Computed values

r2SCAN gives LaYS2 in R-3m a mean density of states in a window of roughly ±0.2 eV centred on E_F of 0.496 states/eV per atom and a Fermi velocity averaged over the Fermi surface of 6.442 10⁵ m/s. SOGGA predicts that a (001)-oriented In6TiSc5 surface in Immm, No. 71 (19.9 Å film) has a mean density of states in a window of roughly ±0.2 eV centred on E_F of 0.859 states/eV per atom, a spin polarization near the Fermi level of 9.22 % and a largest local magnetic moment (spin contribution) of 1.030 μB. SG4 predicts that Sn2In2Sr3 in Immm, No. 71 has a mean density of states in a window of roughly ±0.2 eV centred on E_F of 0.324 states/eV per atom. r2SCAN predicts that CrW8 in I4/mmm, No. 139 has a mean density of states in a window of roughly ±0.2 eV centred on E_F of 0.431 states/eV per atom.